Simulation summary

| formula | space group | system | functional | remark | result |
|---|---|---|---|---|---|
| bare monoclinic HfO2(001) | - | C atom (bonded to H and 3 F) of intact adsorbed CHF3, coverage 0.95 per nm² | r2SCAN on r2SCAN+rVV10 geometries | the surface is metastable, as it has a lower form; a bond of the surface opens | Bader charge of C (ground state) 1.77 e |
| α-cristobalite SiO2(101) with OSiMe3 and OH coverages of 2.4 and 2.4 nm⁻² | - | C atom (in a molecule with no bond to the surface; bonded to 2 H, N and C; one of 8 alike) of intact adsorbed Hf(NEt2)4, coverage 0.61 × 10¹⁴ cm⁻² | r2SCAN on r2SCAN+rVV10 geometries | one of several forms of this termination | Bader charge of C (ground state) 0.41 e; Bader charge of C (with the core hole, counting its charge) -0.73 e; adsorbate's gain of Bader electrons with the core hole (which overstates the charge transfer) 0.05; range of the initial-state C 1s shifts over the like atoms (highest less lowest) 0.35 eV |
| hydroxyl-covered α-Al2O3(1-102) bearing 4.1 bridging and 4.1 terminal OH per nm² | - | C atom (in CH3; bonded to 3 H, and to Al of the surface) of reacted AlMe3 (split into C2H6Al (on Al and O) and CH3 (on Al)), coverage 0.82 × 10¹⁴ cm⁻² | r2SCAN on r2SCAN+rVV10 geometries | other products may be lower | Bader charge of C (ground state) -0.62 e; Bader charge of C (with the core hole, counting its charge) -1.35 e; adsorbate's gain of Bader electrons with the core hole (which overstates the charge transfer) 0.19 |
| 4H-SiC | P63mc | Sc on Si's site next to interstitial O, 4H polytype, charge -3, on the Si site with 4 C at 1.88 to 1.89 Å | r²SCAN | - | Bader charge of C (one atom 3.5 Å from the defect's centre) -2.73 e; Bader charge of Si (one atom 3.9 Å from the defect's centre) 2.73 e; Bader charge of C (one atom 4.1 Å from the defect's centre) -2.72 e |
| Si(100)-(2×1), with one OH and one H on each dimer, and every OH on the same side of the row | - | C atom (in a molecule with no bond to the surface; bonded to 2 O and C) of intact adsorbed CF3COOH, coverage 0.85 per nm² | r2SCAN on r2SCAN+rVV10 geometries | the surface is metastable, as it has a lower form; at best metastable, as a reacted form is lower | Bader charge of C (ground state) 1.75 e |